Relaxed structures from a DFT study of the step ZnEt* → Zn* + Et* (earlier: ZnEt2 dissociates at its bond to Et) on bare Ru(0001)

They can include metastable forms, forms that only their symmetry keeps from distorting, and reference structures, such as a clean host or a free molecule. Many lattices were held, and may come from another functional. Learned potentials proposed many of the starting structures, and made any amorphous part.

A slab (4 C, 10 H, 64 Ru and 1 Zn atoms), relaxed in r2SCAN+rVV10 with the first 32 atoms held:
79
Lattice="10.788 0 0 -5.394 9.3427 0 0 0 20" pbc="T T F"
Ru 0 1.557 4.75
Ru 2.697 1.557 4.75
Ru 5.394 1.557 4.75
Ru 8.091 1.557 4.75
Ru -1.348 3.893 4.75
Ru 1.348 3.893 4.75
Ru 4.045 3.893 4.75
Ru 6.743 3.893 4.75
Ru -2.697 6.228 4.75
Ru 0 6.228 4.75
Ru 2.697 6.228 4.75
Ru 5.394 6.228 4.75
Ru -4.045 8.564 4.75
Ru -1.348 8.564 4.75
Ru 1.348 8.564 4.75
Ru 4.045 8.564 4.75
Ru 1.348 0.779 6.876
Ru 4.045 0.779 6.876
Ru 6.743 0.779 6.876
Ru 9.44 0.779 6.876
Ru 0 3.114 6.876
Ru 2.697 3.114 6.876
Ru 5.394 3.114 6.876
Ru 8.091 3.114 6.876
Ru -1.348 5.45 6.876
Ru 1.348 5.45 6.876
Ru 4.045 5.45 6.876
Ru 6.743 5.45 6.876
Ru -2.697 7.786 6.876
Ru 0 7.786 6.876
Ru 2.697 7.786 6.876
Ru 5.394 7.786 6.876
Ru 5.397 1.544 8.993
Ru 0 1.554 9.002
Ru 2.702 1.56 9.007
Ru 8.095 1.56 9.007
Ru -1.35 3.881 8.992
Ru 1.359 3.892 9
Ru 4.04 3.894 8.996
Ru 6.755 3.892 8.999
Ru -2.699 6.232 9.003
Ru 0.016 6.228 9.003
Ru 2.706 6.235 8.971
Ru 5.399 6.217 8.975
Ru -4.039 8.555 9.003
Ru -1.342 8.558 9.004
Ru 1.357 8.555 9.007
Ru 4.053 8.556 9.005
Ru 4.054 0.776 11.046
Ru 6.732 0.786 11.043
Ru 8.039 3.113 11.049
Ru 3.996 5.485 11.049
Ru 2.666 7.75 11.044
Ru -2.677 7.777 11.043
Ru 1.36 0.757 11.062
Ru 9.42 0.75 11.067
Ru 5.396 3.047 11.056
Ru 0.011 3.143 11.054
Ru 2.745 3.126 11.051
Ru 1.296 5.417 11.098
Ru -1.34 5.464 11.061
Ru 6.765 5.48 11.055
Ru 0.01 7.823 11.051
Ru 5.398 7.85 11.105
C 0.102 4.73 12.798
C 5.385 9.222 12.803
H 0.877 0.601 12.953
H 9.884 0.591 12.956
H -0.076 3.6 12.952
Zn 5.365 4.616 13.029
H -0.957 5.147 12.967
H 1.884 4.718 14.044
C 0.887 5.164 14.045
H 1.006 6.249 14.062
H 4.512 7.712 14.099
H 6.28 7.721 14.094
C 5.393 8.358 14.073
H 0.367 4.856 14.961
H 5.393 8.985 14.974

A slab (4 C, 10 H, 64 Ru and 1 Zn atoms), relaxed in rev-vdW-DF2 with the first 32 atoms held:
79
Lattice="10.788 0 0 -5.394 9.3427 0 0 0 20" pbc="T T F"
Ru 0 1.557 4.75
Ru 2.697 1.557 4.75
Ru 5.394 1.557 4.75
Ru 8.091 1.557 4.75
Ru -1.348 3.893 4.75
Ru 1.348 3.893 4.75
Ru 4.045 3.893 4.75
Ru 6.743 3.893 4.75
Ru -2.697 6.228 4.75
Ru 0 6.228 4.75
Ru 2.697 6.228 4.75
Ru 5.394 6.228 4.75
Ru -4.045 8.564 4.75
Ru -1.348 8.564 4.75
Ru 1.348 8.564 4.75
Ru 4.045 8.564 4.75
Ru 1.348 0.779 6.876
Ru 4.045 0.779 6.876
Ru 6.743 0.779 6.876
Ru 9.44 0.779 6.876
Ru 0 3.114 6.876
Ru 2.697 3.114 6.876
Ru 5.394 3.114 6.876
Ru 8.091 3.114 6.876
Ru -1.348 5.45 6.876
Ru 1.348 5.45 6.876
Ru 4.045 5.45 6.876
Ru 6.743 5.45 6.876
Ru -2.697 7.786 6.876
Ru 0 7.786 6.876
Ru 2.697 7.786 6.876
Ru 5.394 7.786 6.876
Ru 5.397 1.546 9.002
Ru 0 1.556 9.008
Ru 2.701 1.561 9.013
Ru 8.094 1.561 9.013
Ru -1.351 3.881 8.999
Ru 1.359 3.891 9.005
Ru 4.039 3.893 9.002
Ru 6.756 3.892 9.005
Ru -2.7 6.233 9.01
Ru 0.015 6.229 9.009
Ru 2.707 6.235 8.98
Ru 5.398 6.217 8.981
Ru -4.039 8.555 9.008
Ru -1.344 8.559 9.008
Ru 1.357 8.555 9.011
Ru 4.051 8.556 9.01
Ru 1.362 0.76 11.078
Ru 4.052 0.777 11.062
Ru 6.735 0.785 11.06
Ru 9.417 0.754 11.082
Ru 0.011 3.141 11.072
Ru 2.74 3.123 11.067
Ru 5.396 3.057 11.071
Ru 8.044 3.112 11.066
Ru 1.3 5.419 11.11
Ru -1.342 5.467 11.075
Ru 3.999 5.482 11.067
Ru 6.763 5.48 11.07
Ru -2.676 7.781 11.06
Ru 0.009 7.823 11.066
Ru 2.665 7.755 11.062
Ru 5.398 7.847 11.116
C 0.103 4.734 12.813
C 5.387 9.222 12.818
H 0.887 0.607 12.971
H 9.879 0.596 12.974
H -0.079 3.594 12.971
H -0.965 5.155 12.982
Zn 5.378 4.626 13.09
H 1.889 4.716 14.075
C 0.884 5.167 14.069
H 1.003 6.261 14.09
H 4.506 7.711 14.128
H 6.29 7.722 14.124
C 5.394 8.362 14.097
H 0.353 4.855 14.989
H 5.393 9 15.001

A slab (4 C, 10 H, 64 Ru and 1 Zn atoms), relaxed in PBEsol with the first 32 atoms held:
79
Lattice="10.788 0 0 -5.394 9.3427 0 0 0 20" pbc="T T F"
Ru 0 1.557 4.75
Ru 2.697 1.557 4.75
Ru 5.394 1.557 4.75
Ru 8.091 1.557 4.75
Ru -1.348 3.893 4.75
Ru 1.348 3.893 4.75
Ru 4.045 3.893 4.75
Ru 6.743 3.893 4.75
Ru -2.697 6.228 4.75
Ru 0 6.228 4.75
Ru 2.697 6.228 4.75
Ru 5.394 6.228 4.75
Ru -4.045 8.564 4.75
Ru -1.348 8.564 4.75
Ru 1.348 8.564 4.75
Ru 4.045 8.564 4.75
Ru 1.348 0.779 6.876
Ru 4.045 0.779 6.876
Ru 6.743 0.779 6.876
Ru 9.44 0.779 6.876
Ru 0 3.114 6.876
Ru 2.697 3.114 6.876
Ru 5.394 3.114 6.876
Ru 8.091 3.114 6.876
Ru -1.348 5.45 6.876
Ru 1.348 5.45 6.876
Ru 4.045 5.45 6.876
Ru 6.743 5.45 6.876
Ru -2.697 7.786 6.876
Ru 0 7.786 6.876
Ru 2.697 7.786 6.876
Ru 5.394 7.786 6.876
Ru 5.397 1.544 8.975
Ru 0.001 1.556 8.981
Ru 2.702 1.56 8.986
Ru 8.095 1.56 8.986
Ru -1.352 3.88 8.974
Ru 1.361 3.889 8.978
Ru 4.04 3.893 8.978
Ru 6.756 3.892 8.981
Ru -2.698 6.234 8.981
Ru 0.014 6.23 8.98
Ru 2.706 6.237 8.955
Ru 5.399 6.216 8.959
Ru -4.036 8.555 8.981
Ru -1.343 8.559 8.985
Ru 1.358 8.555 8.987
Ru 4.051 8.556 8.983
Ru 9.427 0.749 11.037
Ru 1.353 0.755 11.033
Ru 4.056 0.777 11.009
Ru 6.731 0.786 11.008
Ru 2.743 3.124 11.018
Ru 5.396 3.054 11.019
Ru 8.037 3.109 11.016
Ru 0.011 3.151 11.027
Ru -1.336 5.463 11.031
Ru 3.995 5.482 11.015
Ru 6.768 5.48 11.019
Ru -2.674 7.779 11.009
Ru 0.009 7.825 11.016
Ru 2.666 7.755 11.011
Ru 1.295 5.418 11.055
Ru 5.399 7.852 11.061
C 0.076 4.729 12.7
C 5.387 9.244 12.705
H 0.895 0.65 12.863
H 9.868 0.637 12.867
H -0.116 3.573 12.863
H -1.016 5.147 12.871
Zn 5.38 4.64 12.988
H 1.821 4.706 14.002
C 0.809 5.143 13.982
H 0.918 6.239 14.02
H -4.496 7.788 14.044
H 4.51 7.775 14.048
C 5.396 8.43 14.004
H 0.262 4.812 14.886
H 5.393 9.086 14.896
